| Formula | Space group | Functional | Remark | Energy relative to the composition-weighted average of GeTe and GeSe in their R3m forms [meV atom⁻¹] |
|---|---|---|---|---|
| Ge4TeSe3 | R3m | r²SCAN | doubtful: it includes the strain energy of another functional's geometry | 16.36 |